DFT results

Mg7Zn4RuF24 in Pmmm | DFT-r2SCAN | formation enthalpy -3.20 eV per atom
orthorhombic ferric molybdate | DFT-r2SCAN | formation enthalpy -1.96 eV per atom [measured: Fe2Mo3O12 (P21/c): formation enthalpy = -2937 kJ/mol, or -1.791 eV/atom]
CaLu₅Sc₅SiO₁₈ in Cm | r²SCAN0 | formation enthalpy -3.73 eV per atom
Pb₃TiO₅ in Pmc2₁ | DFT-r2SCAN | formation enthalpy -1.95 eV per atom
Hg₈Cd₇PdO₁₆ in P1̄, spin polarization neglected | DFT-HSE06 | formation enthalpy -0.63 eV per atom
BiB₃S₆ in P6₃/m | DFT-r2SCAN | formation enthalpy -0.47 eV per atom
SrCaO(O₂) in P4/nmm | DFT-r2SCAN | formation enthalpy -2.50 eV per atom
NaSn2As2 in R-3m | DFT-r2SCAN | formation enthalpy -0.32 eV per atom
LaAcN2 in Cm | r²SCAN+rVV10 | formation enthalpy -1.47 eV per atom
Ge3As2Te6 in P63mc | rev-vdW-DF2 | formation enthalpy -0.05 eV per atom
chalcopyrite silver gallium selenide in I4̄2d | r²SCAN+rVV10 | formation enthalpy -0.52 eV per atom [measured: formation enthalpy = -239.4 kJ/mol (298 K, EMF)]
Ta₂Sn in P4/nmm | r²SCAN+rVV10 | formation enthalpy -0.01 eV per atom
WSb₂O₆ in Pc | DFT-r2SCAN | formation enthalpy -1.83 eV per atom
GeSi₂O₆ in P3₂ | DFT-r2SCAN | formation enthalpy -2.59 eV per atom
Bi₂Ge₃Se₆ in R3m | r²SCAN+D4 | formation enthalpy -0.26 eV per atom
Gd₂Mo₃O₁₂ (gadolinium molybdate) in P2₁3 | DFT-r2SCAN | formation enthalpy -2.67 eV per atom
Si₂O₄Se in R3̄m | DFT-r2SCAN | formation enthalpy -2.54 eV per atom
Be4PoSe3 in P3m1 | r²SCAN+rVV10 | formation enthalpy -0.66 eV per atom
Rb2CaZrO4 in Pbcm | r²SCAN+rVV10 | formation enthalpy -2.86 eV per atom
Bi₄Ge₅OsO₁₈ in P1 | r²SCANh | formation enthalpy -1.49 eV per atom
RbClO4 in P21/m | r²SCAN+rVV10 | formation enthalpy -0.78 eV per atom [measured: RbClO4 (Pnma): formation enthalpy = -437.19 kJ/mol (298 K)]
tetragonal tantalum oxyphosphate | DFT-r2SCAN | formation enthalpy -2.79 eV per atom
Ba₂Ag₂Te₃ in R3̄m | DFT-r2SCAN | formation enthalpy -1.25 eV per atom
CuTiSe2 in Pm | optB86b-vdW | formation enthalpy -0.72 eV per atom